Simulation summary

gaseous MnCp(C2H4)(CO)2⁺, doublet, cation of: dicarbonyl(cyclopentadienyl)(ethylene)manganese | B2GP-PLYP-D3(BJ)//ωB97X-D3(BJ) | electronic spin-state splitting E(S=5/2) − E(S=1/2): 1.10 eV
diamond-cubic germanium in No. 227, (Si_Ge + Hᵢ) complex, at the measured lattice, charge 0, spin 1/2, about C3v symmetry, nucleus: Ge with 4 Ge at 2.43 to 2.45 Å, 6.65 Å from the atom with the most spin, mean of 3 alike | PBEsol on HSE06 geometries (remark: this charge is never the stable one; probably depends on the cell's size) | site spin magnetisation (Voronoi-cell integration): 0.008 electrons
SiO₂(101) (α-cristobalite, single SiOH: 4.9 nm⁻²), C atom (in CH3AlClO3; bonded to 2 H, O and Al) of the adsorbed product of the step O-AlMeCl* + O3 → O-AlCl(CH2-OOOH)* (earlier: AlMe2Cl monomer binds at O-H and loses Me as CH4), surface coverage 0.61 nm⁻² | HSE06 ΔSCF on r2SCAN+rVV10 geometries (remark: not checked against measurements; the product may have lower forms) | C 1s photoelectron binding-energy shift ΔE_b, taking C bonded to 3 H and Al in gaseous AlCl(CH3)2 as zero: 1.19 eV
gaseous MoF5Cl, name: chloropentafluoromolybdenum | G0W0@ωB97X-D3(BJ)//ωB97X-D3(BJ) (remark: not checked against measurements) | binding energy of the occupied level numbered 1 from the HOMO, degenerate sets counted once: 13.0 eV | binding energy of the occupied level numbered 2 from the HOMO, degenerate sets counted once: 14.2 eV | binding energy of the occupied level numbered 3 from the HOMO, degenerate sets counted once: 15.3 eV | binding energy of the occupied level numbered 4 from the HOMO, degenerate sets counted once: 15.9 eV | binding energy of the occupied level numbered 5 from the HOMO, degenerate sets counted once: 16.4 eV | binding energy of the occupied level numbered 6 from the HOMO, degenerate sets counted once: 17.4 eV